Simulation summary

Q: What does r2SCAN+rVV10 give for Ba₆P₃O (Cmc2₁, #36) (300 K)?
A: The frequency below which phonons contribute 50% of κL is 26 cm⁻¹ and the frequency below which phonons contribute 90% of κL is 69 cm⁻¹.

Q: What does r2SCAN+U give for KFeCl₃ (Pnma, #62) (300 K)?
A: The frequency below which phonons contribute 50% of κL is 43 cm⁻¹ and the frequency below which phonons contribute 90% of κL is 121 cm⁻¹.